Compound & Space group & Case & Theory & Result \\
\hline
NaGaSi$_2$O$_6$ & P2 & spin-restricted & r2SCAN meta-GGA & calculated band gap 5.04 eV \\
ordered Fr$_3$TeBr$_{0.5}$Cl$_{0.5}$ & P4mm & - & r2SCAN+rVV10 & net moment 0.00 μB per atom \\
MnN$_4$H$_8$Cl$_2$ (bis(hydrazine)manganese(II) chloride) & C2/m & - & r2SCAN+rVV10 & energy of formation -0.52 eV per atom \\
CoPdP & P4/nmm & - & r2SCAN meta-GGA & energy of formation -0.55 eV per atom \\